First-principles data

We ran r2SCAN, on the structure from HSE06, of the electrons alone, at long wavelengths on orthorhombic Ge2N6TiZn3 [Pna2_1] and found that its r2SCAN refractive index is 2.459 and its optical birefringence from the r2SCAN functional is 0.042.